| Compound | Space group | Method | Result |
|---|---|---|---|
| ScNbS4 | C2/m | r2SCAN+rVV10 | elastic constant C44 49.5 GPa; elastic constant C55 31.9 GPa; elastic constant C66 19.7 GPa; elastic constant C15 -8.7 GPa; elastic constant C25 -5.6 GPa; elastic constant C35 -33.6 GPa |
| ordered YGe0.5Si0.5 | P21/m, monoclinic | r2SCAN | elastic constant C46 19.0 GPa |
| LiYbW2O8 | P2/c | r2SCAN | elastic constant C11 208 GPa; elastic constant C12 66.2 GPa; elastic constant C13 80.8 GPa; elastic constant C22 124 GPa; elastic constant C23 65.9 GPa; elastic constant C33 189 GPa |
| MgRh4Ge6 | I-42m | r2SCAN | elastic constant C11 249 GPa; elastic constant C12 88.7 GPa; elastic constant C13 90.1 GPa; elastic constant C33 261 GPa; elastic constant C44 71.9 GPa; elastic constant C66 43.9 GPa |
| Ni6AuZn2 | C2/m, monoclinic | r2SCAN | elastic constant C46 -7.5 GPa |
| Co5Ir3 | C2/c | r2SCAN | elastic constant C46 -4.9 GPa |
| C26H22Cu3N8O10 | P-1, triclinic | r2SCAN+rVV10 | elastic constant C24 -0.7 GPa; elastic constant C25 5.4 GPa; elastic constant C26 2.8 GPa; elastic constant C34 -0.8 GPa; elastic constant C35 4.8 GPa; elastic constant C36 4.0 GPa |
| CuMoO3F2 | P21/m, monoclinic | r2SCAN | elastic constant C46 -10.8 GPa |